orthorhombic Au2GeO3 (Cmc2_1) by DFT (r2SCAN) => shear modulus 15 GPa, Young's modulus 39 GPa